Task: estimate the r2SCAN result for C3 Hf2 Nb1 (Pnma).
Answer: computed band gap with spin-orbit coupling 0.00 eV

Q: What does r2SCAN give for Ga1 Ta2 V3 (R-3m)?
A: The computed band gap with spin-orbit coupling is 0.00 eV.

Q: What does r2SCAN give for ordered Ta0.9375Nb0.0625 (Cmmm)?
A: The computed band gap with spin-orbit coupling is 0.00 eV.

Q: What does r2SCAN give for Sc5Re8Si12 (Amm2)?
A: The computed band gap with spin-orbit coupling is 0.00 eV.

Task: estimate the r2SCAN result for Co1 Hf4 Mn3 (P2/m).
Answer: computed band gap with spin-orbit coupling 0.00 eV

Q: What does HSE06 give for NbIrSi (Pnma)?
A: The computed band gap with spin-orbit coupling is 0.00 eV.

Q: What does r2SCAN give for Ir2 La1 Zr2 (I4/mmm)?
A: The computed band gap with spin-orbit coupling is 0.00 eV.

Task: estimate the r²SCAN+rVV10 result for Na2 Po6 U3 (C2/m).
Answer: computed band gap with spin-orbit coupling 0.00 eV